orthorhombic TaPd₂Se₄ [Pmc2₁] / r2SCAN+rVV10 / ρ: 7.87 g/cm³ / energy relative to competing phases: 36 meV/atom / E_coh: 4.63 eV per atom / D(E_F): 0.07 per eV per atom
orthorhombic PbInTiS₄(100) [Pnma] / r²SCAN / surface formation energy: 0.3 J/m^2
monoclinic Cu₂FeAlO₅ [P2/c] / r2SCAN+U / largest site-resolved magnetic moment: 3.85 Bohr magnetons / volume magnetization μ_0M: 0.00 T / ferromagnetic stabilization energy relative to the lowest competing magnetic order: -117 meV per magnetic atom
hexagonal BaBe₂(BO₃)F₃ [P6₃22] / r2SCAN+rVV10 / B_0: 81 GPa
triclinic CoIr₂S₅ [P1̄] / r2SCAN+rVV10 / largest site-resolved magnetic moment: 0.41 Bohr magnetons / volume magnetization μ_0M: 0.09 T / absolute DOS spin polarization at E_F: 87 % / ferromagnetic stabilization energy relative to the lowest competing magnetic order: 7 meV per magnetic atom
orthorhombic Ti₃Nb₂Sb [C222] / r²SCAN (remark: the magnetic order is undecided) / magnetization M: 0.0 μ_B/atom
orthorhombic MgRu₂Te₅ [Pmn2₁] / r2SCAN+rVV10 / cell volume per atom: 25 Å³ per atom
monoclinic CoCrZrO₅ [P2₁/c] / r2SCAN+U / cell volume per atom: 10 Å³ per atom
orthorhombic Nd₂EuVSe₆ [Pnnm] / r²SCAN (remark: 4f moments left out; the magnetic order is undecided) / magnetization M: 0.8 μ_B/atom
monoclinic BaFe₆As₄O₂₀ [Pm] / r2SCAN+U / theoretical E_g: 2.4 eV
monoclinic Ag₂ZnSnS₃ [Pm] / r2SCAN+rVV10 / formation energy: -0.5 eV per atom
hexagonal Y₃VC₂N₂ [P6₃/mmc] / r²SCAN / formation energy: -1.2 eV per atom
tetragonal SrMoFe [P4/nmm] / r²SCAN / largest site-resolved magnetic moment: 1.82 Bohr magnetons / volume magnetization μ_0M: 0.00 T / absolute DOS spin polarization at E_F: 0.00 % / ferromagnetic stabilization energy relative to the lowest competing magnetic order: -93 meV per magnetic atom
trigonal IrVO₃ [P3̄1m] / r2SCAN+U / D(E_F): 0.32 per eV per atom
ThGaSi [Imma] / r²SCAN / modulus of rigidity: 51 GPa / elastic modulus: 132 GPa
LiCu3Ga4S8 [P-4] / r²SCAN / formation energy: -0.8 eV per atom
cubic CrTi₂N₄ [Fd3̄m] / r²SCAN / ρ: 4.63 g/cm³ / energy relative to competing phases: 254 meV/atom / E_coh: 5.70 eV per atom / D(E_F): 0.28 per eV per atom
orthorhombic Na₂YbMgS₃(100) [Pnma] / r²SCAN / surface formation energy: 0.7 J/m^2
Ba6Ni3ScHfOsO18 [R3m] / r²SCAN / formation energy: -2.5 eV per atom
triclinic Ag₂GaBO₄ [P1̄] / r²SCAN / theoretical direct band gap: 1.42 eV
trigonal Be₆Al₂O₉ [P3̄1m] / HSE / theoretical E_g: 8.8 eV
orthorhombic BaZnO [Cmcm] / r²SCAN / ρ: 5.86 g/cm³ / energy relative to competing phases: 105 meV/atom / E_coh: 3.88 eV per atom / D(E_F): 0.18 per eV per atom
monoclinic Mg₅VO₆ [C2/m] / r2SCAN+U / modulus of rigidity: 129 GPa / elastic modulus: 309 GPa
monoclinic K₅Ba₃Nb₄Mo₄O₂₄ [C2] / r²SCAN / ρ: 5.64 g/cm³ / energy relative to competing phases: 5 meV/atom / E_coh: 5.84 eV per atom / D(E_F): 0.21 per eV per atom